Simulation summary

[r2SCAN meta-GGA] tetragonal ScZn₂Ga₂(100) surface (I4/mmm), thickness t = 3.9 Å: mean NN distance = 2.572 angstrom, slab thickness d between the centres of the outermost atoms = 2.511 angstrom, smallest interatomic separation = 2.513 angstrom
[vdW-DF2] Mo4SSe4Te3 (Cm), neutral Mo-on-Se antisite (site 4 of 4), 24-atom cell, from the pure elements (remark: doubtful: it includes the strain energy of another functional's geometry): defect formation energy = 4.2 eV
[DFT (PBEsol)] tetragonal La₂Ir₄CuSi₃ (P-4m2), point defect Oᵢ[0], 30-site supercell, all Δμ = 0 relative to the elemental phases: defect formation energy = -2.0 eV
[HSE06 hybrid DFT] orthorhombic LaYAuSi₃ (Fmmm), point defect Cu_{Au}, sublattice concentration 1/4: DOS near E_F (about ±0.4 eV) = 0.278 states/eV per atom
[HSE06 hybrid DFT] tetragonal Ir₄Pt₅ (I4/mmm), point defect V_{Pt}[0] (next to 4 Ir and 8 Pt), 27-site supercell: DOS near E_F (about ±0.4 eV) = 0.987 states/eV per atom
[HSE06 hybrid DFT] monoclinic Sn₂Ge₃ (C2/m), point defect In_{Ge} (site 2 of 3), sublattice concentration 1/18: DOS near E_F (about ±0.4 eV) = 0.129 states/eV per atom
[HSEsol+SOC] La2AuP2O (C2/m), (110) surface, 11.9 Å film: computed smallest valence-to-conduction band gap at the same k-point = 0.863 eV
[MACE-MPA-0 (machine-learned potential)] monoclinic In₆GaAs₇ (Cm), point defect P_{As} (site 3 of 7), sublattice concentration 1/21: ΔE_sub = 0.0 eV
[HSE06 hybrid DFT] CoSn8 (P-62m), (10-10) surface, 6.9 Å film (remark: doubtful): DOS near E_F (about ±0.2 eV) = 0.394 states/eV per atom
[r2SCAN meta-GGA] monoclinic Sc₂Zr₂Se₅S (Pm): compression modulus = 48 GPa
[HSE06 hybrid DFT] tetragonal MgWRh₆ (P4/mmm), point defect Al_{Mg}, sublattice concentration 1/4 (remark: doubtful: it includes the strain energy of another functional's geometry): ΔE_sub = -1.3 eV
[vdW-DF-cx] monoclinic Ag₂GaS₃(010) surface (Cc), thickness t = 17.9 Å (remark: doubtful: it includes the strain energy of another functional's geometry): γ_surf = 0.6 J/m²
[r2SCAN+SOC] LaYAsSb (R3m), neutral Y-on-La antisite, 28-atom cell: DOS near E_F (about ±0.4 eV) = 0.121 states/eV per atom
[optPBE-vdW] monoclinic Ga₂AlAs₂Sb (Pm), point defect V_{As}[0] (site 4 of 4), 24-site supercell (remark: doubtful): total spin magnetic moment of the cell = 0.216 μ_B, highest spin magnetic moment among all atomic sites = 0.011 μ_B
[r2SCAN+rVV10] Mg4Hf4Sb3As (Amm2): DOS near E_F (about ±0.4 eV) = 0.416 states/eV per atom
[PBEsol+DMFT] tetragonal CrPd₂Au (P4/mmm): largest long-lived d-shell local moment in the paramagnetic state = 4.303 μ_B, largest instantaneous d-shell moment m_inst = 4.396 μ_B